{"compound": "aqueous [Pb(NH3)(H2O)5]²⁺", "system": "distorted pentagonal pyramidal, singlet", "method": "ωB97M-V/SMD//B3LYP-D4 with no outer waters", "Wiberg bond order from Pb to ammonia": 0.41, "lowest Wiberg bond order from Pb to water": 0.15, "highest Wiberg bond order from Pb to water": 0.20}